Simulation summary

Y at the Cu Σ11 (113) symmetric tilt GB with [1-10] tilt axis (fcc), substituting for Cu 1.2 Å from the boundary plane, one solute atom per 0.85 nm²; r²SCAN (remark: this method missed its lab check); segregation energy ΔE_seg from a bulk Cu substitutional site (negative if bound): -0.54 eV
Ta at the coincidence boundary between Cu (001) and TiN (001), substituting on the most open Cu site, one solute atom per 0.83 nm², matched at 13:9 surface cells, rotated by 33.7°, TiN strained by 1.5% and 1.5%; r²SCAN (remark: not checked against measurements; an idealized interface, with no sites tried inside the TiN); segregation energy ΔE_seg from a bulk Cu substitutional site (negative if bound): -1.08 eV
Ge segregant at the N-terminated Cu(111)/WC-type TaN(0001) coincidence interface, substituting for Cu 0.8 Å from the interface plane, one solute atom per 0.66 nm², matched at 4:3 surface cells, rotated by 30°, TaN strained by -0.6% and -0.6%; r²SCAN (remark: not checked against measurements; an idealized interface, with no sites tried inside the TaN); segregation energy ΔE_seg from a bulk Cu substitutional site (negative if bound): 0.58 eV
Br at the coincidence interface of Cu(111) with bcc Ta(110), substituting on the most compressed Cu site, one solute atom per 0.78 nm², matched at 14:10 surface cells, rotated by 10.2°, Ta strained by 3.1% and -2.7%; r²SCAN (remark: not checked against measurements; an idealized interface, with no sites tried inside the Ta); segregation energy ΔE_seg from a bulk Cu substitutional site (negative if bound): 0.05 eV
interfacial Zn in a coherent heterostructure of Cu(111) and two h-BN layers, substituting on the most open Cu site, one solute atom per 0.66 nm², matched at 1:1 surface cells, rotated by 0°, BN strained by 0.7% and 0.7%; r²SCAN+rVV10 (remark: not checked against measurements; an idealized interface, with no sites tried inside the BN); segregation energy ΔE_seg from a bulk Cu substitutional site (negative if bound): -0.19 eV
Ni at the coincidence interface of Cu(111) with Ti(0001), substituting on the most compressed Cu site, one solute atom per 0.66 nm², matched at 4:3 surface cells, rotated by 30°, Ti strained by -0.6% and -0.6%; r²SCAN (remark: not checked against measurements; an idealized interface, with no sites tried inside the Ti); segregation energy ΔE_seg from a bulk Cu substitutional site (negative if bound): 0.01 eV
F at the coincidence-site interface formed by Cu(111) and 3C-SiC(-1-1-1) with C termination, one solute atom per 0.72 nm², matched at 13:9 surface cells, rotated by 13.9°, SiC strained by -1.4% and -1.4%; r²SCAN (remark: not checked against measurements; an idealized interface, with no sites tried inside the SiC); segregation energy at the most stable site, relative to a substitutional site in bulk Cu (negative = favorable segregation): -0.59 eV
Cr at the coincidence interface of Cu(111) with Ru(0001), one solute atom per 0.72 nm², matched at 13:12 surface cells, rotated by 16.1°, Ru strained by -2.7% and -2.7%; GGA-PBEsol (remark: not checked against measurements; an idealized interface, with no sites tried inside the Ru); segregation energy at the most stable site, relative to a substitutional site in bulk Cu (negative = favorable segregation): -0.42 eV
Be at the coincidence interface of Cu(111) with β-Si3N4(0001), one solute atom per 0.50 nm², matched at 9:1 surface cells, rotated by 0°, Si3N4 strained by -0.3% and -0.3%; RPBE (remark: not checked against measurements; an idealized interface, with no sites tried inside the Si3N4); segregation energy at the most stable site, relative to a substitutional site in bulk Cu (negative = favorable segregation): -0.52 eV
tantalum at the coincidence-lattice interface of copper (111) with the oxygen-terminated (0001) face of α-quartz SiO2, substituting for Cu 0.2 Å from the interface plane, one solute atom per 0.66 nm², matched at 4:1 surface cells, rotated by 0°, SiO2 strained by 2.8% and 2.8%; r²SCAN (remark: not checked against measurements; an idealized interface, with no sites tried inside the SiO2; may depend strongly on the coverage; the solute relaxes over 1 Å off that site); segregation energy ΔE_seg from a bulk Cu substitutional site (negative if bound): -1.66 eV
phosphorus segregated at the Cu(111)∥N-terminated wz-AlN(000-1) coincidence interface, one solute atom per 0.72 nm², matched at 13:9 surface cells, rotated by 13.9°, AlN strained by -2.2% and -2.2%; GGA-PBEsol (remark: not checked against measurements; an idealized interface, with no sites tried inside the AlN; the cell's two interfaces act on each other across the thin layer); segregation energy at the most stable site, relative to a substitutional site in bulk Cu (negative = favorable segregation): -0.49 eV